| crystal | space group | case | method | remark | formation energy [eV] |
|---|---|---|---|---|---|
| In$_5$P$_3$Sb$_2$ | #5 | neutral vacancy on the phosphorus sublattice (V$_{P}$) (site 2 of 2), 40-atom cell, from the pure elements | DFT-HSE06 | doubtful: it includes the strain energy of another functional's geometry | 2.4 |